Calculated properties

[DFT-LDA] Zr3Ti3V4Si6 [Amm2], neutral V interstitial, 32-atom cell, from the pure elements (remark: doubtful: it includes the strain energy of another functional's geometry): energy of formation = 1.49 eV
[vdW-DF-cx] InGa3PAs3 [Pmm2, No. 25], neutral As(In), 32-atom cell, from the pure elements (remark: doubtful: it includes the strain energy of another functional's geometry): energy of formation = 1.79 eV